First-principles data

With harmonic transition-state theory on optB88-vdW//rev-vdW-DF2, we obtain for HCHO* → HCO* + H* on Ir(111) with 2.5 Me-amd per nm² (1.61 nm² cell, Me-amd: N,N'-dimethylacetamidinate) (remark: the same calculation in rev-vdW-DF2 missed its lab check on clean surfaces' barriers) a lg(k_fwd/s⁻¹) at 200 °C of 11.4, a lg(k_fwd/s⁻¹) at 300 °C of 11.6, a lg(k_fwd/s⁻¹) at 400 °C of 11.7 and a common logarithm of the rate constant of the back reaction in s⁻¹ per site, at 300 °C and unit coverages of 6.0.
With harmonic transition-state theory on r²SCAN+rVV10//rev-vdW-DF2, we obtain for the surface step Mo(C6H6)2* → Mo(cyclo[CCHCHCHCHCH])(C6H6)* + H* on an Mo(321) surface pre-dosed with 6.6 CO per nm² (A = 1.67 nm²) (remark: the same calculation in rev-vdW-DF2 missed its lab check on clean surfaces' barriers; a bond is so stretched that an adsorbate may be little more than its pieces; may be too fast, as any rise to the separated fragments isn't counted) a lg(k_fwd/s⁻¹) at 200 °C of 5.9, a lg(k_fwd/s⁻¹) at 300 °C of 7.3 and a lg(k_fwd/s⁻¹) at 400 °C of 8.2.
With harmonic transition-state theory on RPBE//rev-vdW-DF2, we obtain for the reaction CCHCHCHCCHCHC* → CHCHCHC* + CCHCHC* on Rh(111) precovered with 6.0 O per nm² (1.01 nm² cell) (remark: the layer rearranges into a higher form than its reference, and a lower one may exist) a lg(k_fwd/s⁻¹) at 200 °C of 2.0, a lg(k_fwd/s⁻¹) at 300 °C of 4.0 and a lg(k_fwd/s⁻¹) at 400 °C of 5.4.
With harmonic transition-state theory on r²SCAN+rVV10//rev-vdW-DF2, we obtain for SiH3Cl* ⟶ SiH3* + Cl* on a 4.0 nm⁻² Cp-precovered, Si-terminated CoSi2(111) surface (A = 1.49 nm²) (remark: the same calculation in rev-vdW-DF2 missed its lab check on clean surfaces' barriers; the layer has a lower arrangement that the search missed; a structure isn't fully relaxed; a lower path, on which other bonds change too, may exist; the barrier may be too low, as DFT didn't follow the whole path) a lg(k_fwd/s⁻¹) at 200 °C of -2.5, a lg(k_fwd/s⁻¹) at 300 °C of 0.3, a lg(k_fwd/s⁻¹) at 400 °C of 2.3 and a log₁₀ of the reaction probability per gas-surface collision at 300 °C, without blocking by the layer of -11.8.
Calculations on the reaction Ni(tmeda)Cl* + AlH(CH3)2Cl* → Ni(tmeda)(CH3)Cl* + AlH(CH3)Cl* on Al-terminated NiAl(100) (tmeda: tetramethylethylenediamine) with harmonic transition-state theory on RPBE//rev-vdW-DF2 (remark: a bond is so stretched that an adsorbate may be little more than its pieces; only an estimate, as no saddle converged) yield a base-10 logarithm of the per-site forward rate constant in s⁻¹ at 200 °C and unit coverages of -0.7, a base-10 logarithm of the per-site forward rate constant in s⁻¹ at 300 °C and unit coverages of 1.6, a base-10 logarithm of the per-site forward rate constant in s⁻¹ at 400 °C and unit coverages of 3.2 and a common logarithm of the rate constant of the back reaction in s⁻¹ per site, at 300 °C and unit coverages of 2.6.
Calculations on the reaction SiCl* → Cl* + Si* on Si-terminated tetragonal WSi2(112) precovered with 14.5 Si per nm² (A = 1.24 nm²) with harmonic transition-state theory on RPBE//rev-vdW-DF2 (remark: the surface itself rearranges; the layer rearranges into a lower form than its reference; the search may have missed a lower arrangement of the layer) yield a lg(k_fwd/s⁻¹) at 200 °C of 0.9, a lg(k_fwd/s⁻¹) at 300 °C of 2.9 and a lg(k_fwd/s⁻¹) at 400 °C of 4.3.
Calculations on NH3* → NH2* + H* on Ru(10-15) with 2.4 Me-amd per nm² (1.69 nm² cell, Me-amd: N,N'-dimethylacetamidinate) with harmonic transition-state theory on optB88-vdW//rev-vdW-DF2 (remark: the same calculation in rev-vdW-DF2 missed its lab check on clean surfaces' barriers) yield a lg(k_fwd/s⁻¹) at 200 °C of 2.8, a lg(k_fwd/s⁻¹) at 300 °C of 4.6, a lg(k_fwd/s⁻¹) at 400 °C of 5.9 and a common logarithm of the rate constant of the back reaction in s⁻¹ per site, at 300 °C and unit coverages of 0.1.
With harmonic transition-state theory on optB88-vdW//rev-vdW-DF2, we obtain for the reaction HfH(NH2)CpCl* → HfH(NH2)(Cp)* + Cl* on Hf/N-terminated HfN(100) (remark: the same calculation in rev-vdW-DF2 missed its lab check on barriers) a lg(k_fwd/s⁻¹) at 200 °C of 9.1, a lg(k_fwd/s⁻¹) at 300 °C of 9.8, a lg(k_fwd/s⁻¹) at 400 °C of 10.3 and a common logarithm of the rate constant of the back reaction in s⁻¹ per site, at 300 °C and unit coverages of 10.9.
With harmonic transition-state theory on RPBE//rev-vdW-DF2, we obtain for the reaction Mo(HBr)NBr3* → MoNBr3* + HBr* on Mo/N-terminated β-Mo2N(001) (remark: the program warned about an electronic state; no saddle was found on the path) a lg(k_fwd/s⁻¹) at 200 °C of 13.0, a lg(k_fwd/s⁻¹) at 300 °C of 13.1, a lg(k_fwd/s⁻¹) at 400 °C of 13.1 and a common logarithm of the rate constant of the back reaction in s⁻¹ per site, at 300 °C and unit coverages of 12.7.
With harmonic transition-state theory on RPBE//rev-vdW-DF2, we obtain for hydrogen loss from adsorbed CH3CHCH (CH3CHCH* → CH2CHCH* + H*) on the Ni/Si-terminated NiSi(010) slab with bulk axes b < a < c a lg(k_fwd/s⁻¹) at 200 °C of 2.6, a lg(k_fwd/s⁻¹) at 300 °C of 4.3, a lg(k_fwd/s⁻¹) at 400 °C of 5.5 and a common logarithm of the rate constant of the back reaction in s⁻¹ per site, at 300 °C and unit coverages of 4.8.
Calculations on the reaction Sc(acac)3* → Sc(acac)2* + acac* on Al/Sc-terminated Al3Sc(111) precovered with 1.5 acac per nm² (2.03 nm² cell, acac: acetylacetonate) with harmonic transition-state theory on optB88-vdW//rev-vdW-DF2 (remark: the same calculation in rev-vdW-DF2 missed its lab check on clean surfaces' barriers; the saddle has no imaginary mode on a rigid slab; DFT didn't follow the whole path; may be too fast, as any rise to the separated fragments isn't counted) yield a lg(k_fwd/s⁻¹) at 200 °C of 2.8, a lg(k_fwd/s⁻¹) at 300 °C of 4.6, a lg(k_fwd/s⁻¹) at 400 °C of 5.9 and a log₁₀ of the reaction probability per gas-surface collision at 300 °C, without blocking by the layer of 0.0.
Calculations on the reaction SiF* + H* → HF* + Si* on Si-terminated ZrSi2(021) (axes c < a < b) with harmonic transition-state theory on r²SCAN+rVV10//rev-vdW-DF2 (remark: the same calculation in rev-vdW-DF2 missed its lab check on barriers) yield a base-10 logarithm of the per-site forward rate constant in s⁻¹ at 200 °C and unit coverages of -13.5, a base-10 logarithm of the per-site forward rate constant in s⁻¹ at 300 °C and unit coverages of -8.9, a base-10 logarithm of the per-site forward rate constant in s⁻¹ at 400 °C and unit coverages of -5.6 and a common logarithm of the rate constant of the back reaction in s⁻¹ per site, at 300 °C and unit coverages of 6.4.
With harmonic transition-state theory on rev-vdW-DF2, we obtain for the conversion of cyclo[CH(CH3)CH2N(CH3)2SiO]* into SiN(CH2CH(CH3)(O))(CH3)2* on nickel(111) (remark: this method missed its lab check on barriers) a lg(k_fwd/s⁻¹) at 200 °C of -1.7, a lg(k_fwd/s⁻¹) at 300 °C of 0.7, a lg(k_fwd/s⁻¹) at 400 °C of 2.4 and a log10 of the reverse rate coefficient in s⁻¹ at 300 °C of 10.2.
With harmonic transition-state theory on optB88-vdW//rev-vdW-DF2, we obtain for the reaction Rh(CH2CHCH2)(CO)2* → Rh(CO)2* + CH2CHCH2* on Si-terminated MnP-type RhSi(011) (axes b < a < c) precovered with 7.6 CH3 per nm² (A = 1.58 nm²) (remark: the same calculation in rev-vdW-DF2 missed its lab check on clean surfaces' barriers; the layer rearranges into a higher form than its reference, and a lower one may exist; the saddle has no imaginary mode on a rigid slab; the search may have missed a lower arrangement of the layer; may be too fast, as any rise to the separated fragments isn't counted) a lg(k_fwd/s⁻¹) at 200 °C of 11.4, a lg(k_fwd/s⁻¹) at 300 °C of 11.8 and a lg(k_fwd/s⁻¹) at 400 °C of 12.1.
With harmonic transition-state theory on rev-vdW-DF2, we obtain for the reaction CNH* → CN* + H* on Al/Cu-terminated η2-CuAl(001) (axes b < c < a) (remark: this method missed its lab check on barriers) a lg(k_fwd/s⁻¹) at 200 °C of 6.6, a lg(k_fwd/s⁻¹) at 300 °C of 8.0, a lg(k_fwd/s⁻¹) at 400 °C of 9.0 and a common logarithm of the rate constant of the back reaction in s⁻¹ per site, at 300 °C and unit coverages of 1.0.
Calculations on IrCl3* → IrCl2* + Cl* on Si-terminated IrSi(011) (b < a < c) with 12.7 H nm⁻² preadsorbed (A = 1.57 nm²) with harmonic transition-state theory on optB88-vdW//rev-vdW-DF2 (remark: the same calculation in rev-vdW-DF2 missed its lab check on clean surfaces' barriers; it may split as it lands; the barrier may be too high, as the path starts above the reactants' lowest state; no saddle, and the path may rise further; may be too fast, as any rise to the separated fragments isn't counted) yield a lg(k_fwd/s⁻¹) at 200 °C of 3.1, a lg(k_fwd/s⁻¹) at 300 °C of 4.9 and a lg(k_fwd/s⁻¹) at 400 °C of 6.1.
With harmonic transition-state theory on optB88-vdW//rev-vdW-DF2, we obtain for the reaction (Cp)* → CHCHCHCHCH* on Al/Ru-terminated RuAl(110) (remark: the same calculation in rev-vdW-DF2 missed its lab check on barriers) a lg(k_fwd/s⁻¹) at 200 °C of 4.0, a lg(k_fwd/s⁻¹) at 300 °C of 5.6, a lg(k_fwd/s⁻¹) at 400 °C of 6.7 and a log10 of the reverse rate coefficient in s⁻¹ at 300 °C of 7.4.
Calculations on the reaction CH4* → CH3* + H* on Al/Ir-terminated IrAl(110) precovered with 7.8 CH3 per nm² (1.02 nm² cell) with harmonic transition-state theory on RPBE//rev-vdW-DF2 (remark: the barrier may be too high, as the path starts above the reactants' lowest state) yield a lg(k_fwd/s⁻¹) at 200 °C of -17.9, a lg(k_fwd/s⁻¹) at 300 °C of -13.2, a lg(k_fwd/s⁻¹) at 400 °C of -9.8, a common logarithm of the rate constant of the back reaction in s⁻¹ per site, at 300 °C and unit coverages of 8.7 and a log₁₀ of the reaction probability per gas-surface collision at 300 °C, without blocking by the layer of -26.1.
Calculations on the reaction AlH2(Me-amd)* → AlH2* + Me-amd* on Al/Cu-terminated θ-CuAl2(101) (Me-amd: N,N'-dimethylacetamidinate) with harmonic transition-state theory on optB88-vdW//rev-vdW-DF2 (remark: the same calculation in rev-vdW-DF2 missed its lab check on barriers) yield a lg(k_fwd/s⁻¹) at 200 °C of 9.8, a lg(k_fwd/s⁻¹) at 300 °C of 10.5, a lg(k_fwd/s⁻¹) at 400 °C of 10.9, a common logarithm of the rate constant of the back reaction in s⁻¹ per site, at 300 °C and unit coverages of 12.1 and a common logarithm of the reaction probability per molecule striking the surface from the gas at 300 °C of 0.0.
With harmonic transition-state theory on optB88-vdW//rev-vdW-DF2, we obtain for the surface reaction SiF2I_ads → SiFI_ads + F_ads on tetragonal MoSi2(110) terminated by both Mo and Si atoms (remark: the same calculation in rev-vdW-DF2 missed its lab check on barriers) a lg(k_fwd/s⁻¹) at 200 °C of 2.5, a lg(k_fwd/s⁻¹) at 300 °C of 4.2, a lg(k_fwd/s⁻¹) at 400 °C of 5.4 and a common logarithm of the rate constant of the back reaction in s⁻¹ per site, at 300 °C and unit coverages of 11.5.
With harmonic transition-state theory on r²SCAN+rVV10//rev-vdW-DF2, we obtain for the reaction Ti(N(CH3)2)Cl2* → Ti(N(CH3)2)Cl* + Cl* on Si/Ti-terminated Ti5Si3(0001) (remark: the same calculation in rev-vdW-DF2 missed its lab check on barriers; run without spin, with rev-vdW-DF2's change with spin added; the program warned about an electronic state) a lg(k_fwd/s⁻¹) at 200 °C of 7.8, a lg(k_fwd/s⁻¹) at 300 °C of 8.6, a lg(k_fwd/s⁻¹) at 400 °C of 9.2 and a common logarithm of the rate constant of the back reaction in s⁻¹ per site, at 300 °C and unit coverages of 4.7.
Calculations on the reaction SiHF3* → SiHF2* + F* on Si-terminated HfSi(210) (axes b < c < a) with harmonic transition-state theory on RPBE//rev-vdW-DF2 yield a lg(k_fwd/s⁻¹) at 200 °C of 9.5, a lg(k_fwd/s⁻¹) at 300 °C of 10.1, a lg(k_fwd/s⁻¹) at 400 °C of 10.5, a common logarithm of the rate constant of the back reaction in s⁻¹ per site, at 300 °C and unit coverages of 7.4 and a common logarithm of the reaction probability per molecule striking the surface from the gas at 300 °C of -4.2.
Calculations on the elementary step Ta(CH3)3Cl2* → Ta(CH2)(CH3)2Cl2* + H* on the Si-terminated (10-12) surface of TaSi2 at a preadsorbed Si coverage of 11.8 nm⁻² (A = 1.53 nm²) with harmonic transition-state theory on RPBE//rev-vdW-DF2 (remark: the surface itself rearranges; only an estimate, as no saddle converged; may be too fast, as any rise to the separated fragments isn't counted; the reactant is unbound in this method, so this means little) yield a lg(k_fwd/s⁻¹) at 200 °C of -5.1, a lg(k_fwd/s⁻¹) at 300 °C of -2.2 and a lg(k_fwd/s⁻¹) at 400 °C of -0.2.
With harmonic transition-state theory on RPBE//rev-vdW-DF2, we obtain for the surface reaction SiIOCH(CH3)2(ad) → CH3CH(CH3)O(ad) + SiI(ad) on Si-terminated TiSi2(021) (C49 phase, axis order a < c < b) a lg(k_fwd/s⁻¹) at 200 °C of 6.3, a lg(k_fwd/s⁻¹) at 300 °C of 7.4, a lg(k_fwd/s⁻¹) at 400 °C of 8.1 and a common logarithm of the rate constant of the back reaction in s⁻¹ per site, at 300 °C and unit coverages of 3.2.
Calculations on the reaction cyclo[CH2CH2CH2CH2CH2]* → cyclo[CH2CH2CH2CH2CH]* + H* on Pt(111) with harmonic transition-state theory on r²SCAN+rVV10//rev-vdW-DF2 (remark: the same calculation in rev-vdW-DF2 missed its lab check on barriers) yield a lg(k_fwd/s⁻¹) at 200 °C of 7.6, a lg(k_fwd/s⁻¹) at 300 °C of 8.6, a lg(k_fwd/s⁻¹) at 400 °C of 9.2, a common logarithm of the rate constant of the back reaction in s⁻¹ per site, at 300 °C and unit coverages of 5.2 and a common logarithm of the reaction probability per molecule striking the surface from the gas at 300 °C of -0.6.
With harmonic transition-state theory on RPBE//rev-vdW-DF2, we obtain for the reaction Al(CH3)3* → Al(CH3)2* + CH3* on Al-terminated Al3Ta(110) precovered with 15.1 F per nm² (1.4 nm² cell) (remark: the surface itself rearranges; the layer rearranges into a lower form than its reference; the layer has a lower arrangement that the search missed; counts from the reactant's rearranged layer; the top may be too high, as its layer is in a higher form than the reactant's; the search may have missed a lower arrangement of the layer; may include a further rebuilding of the surface; the path may rise further; only an estimate, as no saddle converged; may be too fast, as any rise to the separated fragments isn't counted) a lg(k_fwd/s⁻¹) at 200 °C of 4.9, a lg(k_fwd/s⁻¹) at 300 °C of 6.3 and a lg(k_fwd/s⁻¹) at 400 °C of 7.2.
Calculations on the reaction Pt(CH2CHCH2)2* → Pt(CH2CHCH2)(CH2CHCH)* + H* on Si-terminated PtSi(011) (axes b < a < c) precovered with 3.8 N(CH3)2 per nm² (A = 1.58 nm²) with harmonic transition-state theory on RPBE//rev-vdW-DF2 (remark: may be too fast, as any rise to the separated fragments isn't counted; the reactant is unbound in this method, so this means little) yield a lg(k_fwd/s⁻¹) at 200 °C of -2.0, a lg(k_fwd/s⁻¹) at 300 °C of 0.6 and a lg(k_fwd/s⁻¹) at 400 °C of 2.4.
With harmonic transition-state theory on rev-vdW-DF2, we obtain for the reaction Mo(N(CH3)2)2* → Mo(N(CH3)2)* + N(CH3)2* on Si-terminated Mo5Si3(110) (remark: this method missed its lab check on barriers) a lg(k_fwd/s⁻¹) at 200 °C of 8.0, a lg(k_fwd/s⁻¹) at 300 °C of 9.0, a lg(k_fwd/s⁻¹) at 400 °C of 9.8 and a common logarithm of the rate constant of the back reaction in s⁻¹ per site, at 300 °C and unit coverages of 4.7.
With harmonic transition-state theory on RPBE//rev-vdW-DF2, we obtain for the surface reaction Zr(C2H5)I3* + H* → ZrI3* + C2H6* on D0₂₃-structured ZrAl3(110) terminated by Al a base-10 logarithm of the per-site forward rate constant in s⁻¹ at 200 °C and unit coverages of 7.2, a base-10 logarithm of the per-site forward rate constant in s⁻¹ at 300 °C and unit coverages of 8.3, a base-10 logarithm of the per-site forward rate constant in s⁻¹ at 400 °C and unit coverages of 9.1 and a common logarithm of the rate constant of the back reaction in s⁻¹ per site, at 300 °C and unit coverages of 2.2.
With harmonic transition-state theory on optB88-vdW//rev-vdW-DF2, we obtain for the reaction TiI4* + Al* → TiI3* + AlI* on Al-terminated γ-TiAl(110) precovered with 17.5 Al per nm² (A = 1.37 nm²) (remark: the same calculation in rev-vdW-DF2 missed its lab check on clean surfaces' barriers; an adsorbed state may be short-lived; it may split as it lands; may be too fast, as any rise to the separated fragments isn't counted) a base-10 logarithm of the per-site forward rate constant in s⁻¹ at 200 °C and unit coverages of 10.1, a base-10 logarithm of the per-site forward rate constant in s⁻¹ at 300 °C and unit coverages of 10.5 and a base-10 logarithm of the per-site forward rate constant in s⁻¹ at 400 °C and unit coverages of 10.8.
Calculations on the reaction SiH2Cl2* → SiHCl2* + H* on Si-terminated NbSi2(10-12) precovered with 16.3 F per nm² (1.53 nm² cell) with harmonic transition-state theory on rev-vdW-DF2 (remark: this method missed its lab check on clean surfaces' barriers; the surface itself rearranges; the layer rearranges into a lower form than its reference; it may split as it lands; the layer has a lower arrangement that the search missed; counts from the reactant's rearranged layer; may include a further rebuilding of the surface; no saddle, and the path may rise further) yield a lg(k_fwd/s⁻¹) at 200 °C of -1.2, a lg(k_fwd/s⁻¹) at 300 °C of 1.3 and a lg(k_fwd/s⁻¹) at 400 °C of 3.1.
Calculations on the reaction Co(CH3CH(CH3)NCHCHNC(CH3)CH3)(iPr-dad)* → Co(iPr-dad)* + CH3CH(CH3)NCHCHNC(CH3)CH3* on Al/Co-terminated CoAl(110) (iPr-dad: 1,4-diisopropyl-1,4-diazabutadiene) with harmonic transition-state theory on optB88-vdW//rev-vdW-DF2 (remark: the same calculation in rev-vdW-DF2 missed its lab check on barriers; the program warned about an electronic state; the barrier may be far too high, as the path may not begin at the reactant's lowest pose) yield a lg(k_fwd/s⁻¹) at 200 °C of 3.2, a lg(k_fwd/s⁻¹) at 300 °C of 4.9 and a lg(k_fwd/s⁻¹) at 400 °C of 6.2.